## C-type Sc2O3, defect pair of a Zr substitutional on Sc and a N substitutional on O, q = 0, point group C1
PBEsol at r2SCAN's lattice results
N–Zr bond length at the defect: 2.028 angstrom